Calculated properties

LaC (space group C2/m) / r2SCAN+rVV10 / Bader volume averaged over La sites: 33.7 Å³ / Bader volume averaged over C sites: 15.9 Å³